crystal; symmetry; case; theory; remark; result
RuS2; Pnnm; Mn substituting for Ru, 1 in 8; r²SCAN+rVV10; -; "net magnetic moment of the simulation cell (spin only) 1 Bohr magnetons; largest on-site spin moment 1.221 Bohr magnetons"
V2FeMnO7; C2; neutral O monovacancy (v_O) (site 4 of 4), 33-atom simulation cell; GGA-PBE; -; "net magnetic moment of the simulation cell (spin only) 27 Bohr magnetons; largest on-site spin moment 3.867 Bohr magnetons"
GeSi2N4; R3m; substitutional In on the Si site (In_Si) (6-fold site), on 1 of 8 sublattice sites; LDA; doubtful; "net magnetic moment of the simulation cell (spin only) 0.126 Bohr magnetons; largest on-site spin moment 0.014 Bohr magnetons"
O3-NaCoO2; R-3m; neutral Co vacancy, 28-atom cell; GGA-PBEsol; -; "net magnetic moment of the simulation cell (spin only) 2.998 Bohr magnetons; largest on-site spin moment 0.356 Bohr magnetons"
B3PSb2; P3m1; neutral Sb monovacancy (V_Sb) (site 1 of 2), in-plane biaxial strain of +1%, (0001) orientation (pseudocubic {111}), 54-atom simulation cell; GGA-PBEsol; -; "net magnetic moment of the simulation cell (spin only) 0.980 Bohr magnetons; largest on-site spin moment 0.186 Bohr magnetons"
GaTlSSe; P-6m2; substitutional As on the S site (As_S), on 1 of 8 sublattice sites; RPBE; doubtful; "net magnetic moment of the simulation cell (spin only) 0.323 Bohr magnetons; largest on-site spin moment 0.030 Bohr magnetons"
WO3; Pm-3m; neutral O monovacancy (V_O), 32-atom simulation cell; GGA-PBE; doubtful: the moment doesn't fit the electron count, so bands are partly filled on this k-mesh; "net magnetic moment of the simulation cell (spin only) 0.666 Bohr magnetons; largest on-site spin moment 0.133 Bohr magnetons"
PbCdCs2F6; Fm-3m; neutral Cs monovacancy (V_Cs), 40-atom simulation cell; GGA-PBEsol; doubtful; "net magnetic moment of the simulation cell (spin only) 0.209 Bohr magnetons; largest on-site spin moment 0.012 Bohr magnetons"
cubic perovskite NiKF3; -; neutral Ni monovacancy (V_Ni), 40-atom simulation cell; revPBE; -; "net magnetic moment of the simulation cell (spin only) 0.036 Bohr magnetons; largest on-site spin moment 1.613 Bohr magnetons"
AlIn6P2As5; P1; neutral In monovacancy (V_In) (site 6 of 6), 28-atom simulation cell; B3LYP; doubtful; "net magnetic moment of the simulation cell (spin only) 0.500 Bohr magnetons; largest on-site spin moment 0.133 Bohr magnetons"
AlIn2P2Sb; Imm2; neutral In monovacancy (V_In) (next to 4 P), 30-atom simulation cell; HSE; doubtful; net magnetic moment of the simulation cell (spin only) 1 Bohr magnetons
moissanite-6H (SiC); -; substitutional Sb on the Si site (Sb_Si) (site 1 of 3), 16.7% Sb doping; PBE+D3(BJ); -; "net magnetic moment of the simulation cell (spin only) 1 Bohr magnetons; largest on-site spin moment 0.405 Bohr magnetons"
FeMnC2O6; R-3; substitutional B on the C site (B_C), on 1 of 8 sublattice sites; GGA-PBEsol; not the ground state; net magnetic moment of the simulation cell (spin only) 37 Bohr magnetons
ordered Al0.5Ga0.5N; P3m1; neutral H at an interstitial site (H_i), 36-atom simulation cell; r²SCAN; doubtful; net magnetic moment of the simulation cell (spin only) 1 Bohr magnetons
WMo3SeTe7; P3m1; neutral Mo vacancy (site 1 of 3), 36-atom cell; optB86b-vdW; -; "net magnetic moment of the simulation cell (spin only) 0.093 Bohr magnetons; largest on-site spin moment 0.025 Bohr magnetons"
Sn2GeSiO8; P2/m; neutral Sn monovacancy (V_Sn), 48-atom simulation cell; r²SCAN; doubtful; net magnetic moment of the simulation cell (spin only) 3.995 Bohr magnetons
ordered Na0.5Li0.5Cl; P4/mmm; neutral Cl monovacancy (V_Cl) (next to 4 Li and 2 Na), 32-atom simulation cell; AM05; -; "net magnetic moment of the simulation cell (spin only) 1 Bohr magnetons; largest on-site spin moment 0.175 Bohr magnetons"
Y2Sc3N5; R-3m; neutral Sc vacancy (site 1 of 2), 30-atom cell; PW91; doubtful: the moment doesn't fit the electron count, so bands are partly filled on this k-mesh; "net magnetic moment of the simulation cell (spin only) 1.945 Bohr magnetons; largest on-site spin moment 0.271 Bohr magnetons"
alpha-Ga4GeO8; C2/m; neutral Ga monovacancy (V_Ga) (6-fold site), 26-atom simulation cell; GGA-PBE; -; "net magnetic moment of the simulation cell (spin only) 3 Bohr magnetons; largest on-site spin moment 0.564 Bohr magnetons"
LiAsF6; R-3; substitutional Sn on the As site (Sn_As), on 1 of 4 sublattice sites; SCAN; -; "net magnetic moment of the simulation cell (spin only) 1 Bohr magnetons; largest on-site spin moment 0.129 Bohr magnetons"
MgTiO3; C2/m; neutral O vacancy (3-fold site), 30-atom cell; r²SCAN; -; "net magnetic moment of the simulation cell (spin only) 2.002 Bohr magnetons; largest on-site spin moment 0.599 Bohr magnetons"
Ga3In2As3Sb2; Cm; neutral antisite Sb on the In sublattice (Sb_In) (next to 1 As and 3 Sb), 30-atom simulation cell; GGA-PBEsol; doubtful; "net magnetic moment of the simulation cell (spin only) 0.445 Bohr magnetons; largest on-site spin moment 0.072 Bohr magnetons"
ordered Sn0.5Si0.5O2; Cmmm; neutral Sn monovacancy (V_Sn), biaxial ε∥ = +1% on (001) ≡ {001}_tet, 24 atoms/cell; GGA-PBE; doubtful: the moment doesn't fit the electron count, so bands are partly filled on this k-mesh; "net magnetic moment of the simulation cell (spin only) 1.53 Bohr magnetons; largest on-site spin moment 0.201 Bohr magnetons"
stishovite (SiO2); -; neutral Si monovacancy (V_Si), 24-atom simulation cell; GGA-PBEsol; doubtful: the moment doesn't fit the electron count, so bands are partly filled on this k-mesh; "net magnetic moment of the simulation cell (spin only) 3.072 Bohr magnetons; largest on-site spin moment 0.453 Bohr magnetons"
akdalaite (HAl5O8); -; substitutional Sn on the Al site (Sn_Al) (site 2 of 3), on 1 of 10 sublattice sites; PBE+D3(BJ); doubtful; "net magnetic moment of the simulation cell (spin only) 0.125 Bohr magnetons; largest on-site spin moment 0.052 Bohr magnetons"
ordered CoSi0.25Ge0.75; R3; substitutional Fe on the Co site (Fe_Co) (next to 6 Co, 6 Ge and 1 Si), -1% biaxial strain in the (0001) plane (cubic {111}), 25% Fe substitution; GGA-PBE; -; "net magnetic moment of the simulation cell (spin only) 1.078 Bohr magnetons; largest on-site spin moment 0.579 Bohr magnetons"
Sc2GaAlO6; R3; neutral Al interstitial, 40-atom cell; r²SCAN; -; "net magnetic moment of the simulation cell (spin only) 0.988 Bohr magnetons; largest on-site spin moment 0.249 Bohr magnetons"
γ-CuBr; F-43m; Mn substituting for Cu, 1 in 16; optB88-vdW; doubtful: the moment doesn't fit the electron count, so bands are partly filled on this k-mesh; "net magnetic moment of the simulation cell (spin only) 4.473 Bohr magnetons; largest on-site spin moment 4.022 Bohr magnetons"
Mg2Na2SbAs; Pmma; substitutional Te on the Sb site (Te_Sb), on 1 of 4 sublattice sites; GGA-PBEsol; doubtful: the moment doesn't fit the electron count, so bands are partly filled on this k-mesh; "net magnetic moment of the simulation cell (spin only) 0.555 Bohr magnetons; largest on-site spin moment 0.012 Bohr magnetons"
ordered In0.5Al0.5P; P3m1; neutral Al monovacancy (V_Al) (site 1 of 2), 32-atom simulation cell; GGA-PBE; doubtful: the moment doesn't fit the electron count, so bands are partly filled on this k-mesh; "net magnetic moment of the simulation cell (spin only) 1.536 Bohr magnetons; largest on-site spin moment 0.193 Bohr magnetons"
Sb2WO6; P-1; substitutional Cl on the O site (Cl_O) (site 12 of 12), on 1 of 24 sublattice sites; GGA-PBEsol; doubtful; "net magnetic moment of the simulation cell (spin only) 0.107 Bohr magnetons; largest on-site spin moment 0.027 Bohr magnetons"
InYN2; R-3m; neutral N monovacancy (V_N), 28-atom simulation cell; WC; doubtful; "net magnetic moment of the simulation cell (spin only) 0.080 Bohr magnetons; largest on-site spin moment 0.003 Bohr magnetons"